First-principles data

HSE06-D3(BJ)//r2SCAN+rVV10 gives the reaction O-H* + Hf(NMe2)4 → O-Hf(NMe2)3* + HNMe2 (Hf(NMe2)4 = tetrakis(dimethylamido)hafnium) on amorphous HfO₂ with 6.7 OH/nm² (supercell area of 1.19 nm²) (remark: not checked against measurements; one patch of a glass that a learned potential made) a reaction energy (from the separated reactants to the adsorbed products) of -3.16 eV, a reaction energy (from the separated reactants to the separated products) of -2.24 eV and a desorption energy of the gaseous product of 0.92 eV.
PBE0-D3(BJ) on r2SCAN+rVV10 geometries gives the reaction In-O + H2O → In-OH + H-O of one molecule with one In-O bond in amorphous In₂O₃ network (one typical site: 2.19 Å bond, attacked In with 6 O neighbors, leaving O with 4 In neighbors, angles to the bond 98°, 106° and 108°) (remark: the same calculation in r2SCAN+rVV10 missed its lab check on reaction energies; a learned potential made the glass; other bonds change too; the search is unsure in glasses with a metal; the molecule falls apart with no barrier; the attacked bond doesn't fully break; counted from a lower form of the glass) a reaction energy (from the free gas and the empty glass, negative if favourable) of 0.66 eV.
rev-vdW-DF2//r2SCAN+rVV10 predicts that the reaction Ru(tmm)(CO)3 → Ru(tmm)(CO)2* + CO (Ru(tmm)(CO)3 = tricarbonyl(trimethylenemethane)ruthenium) at a full inhibitor layer of 3-hexyne (bound by hexyne + H* → C6H11*; 3.0 per nm²), less one molecule per cell, on hydroxylated m-ZrO₂(1̄11) surface (4.5 bridging OH/nm²) (supercell area of 1.33 nm²) (remark: not checked against measurements; the reference layer relaxed to a lower form; the separated products may be too high) has a reaction energy (from the separated reactants to the separated products) of 1.79 eV.
optB88-vdW//rev-vdW-DF2 predicts that the reaction MoH* + H* → Mo* + H2* on Mo(111) (remark: this method puts whole depositions too far uphill) has a reaction energy (each species adsorbed separately) of 0.96 eV.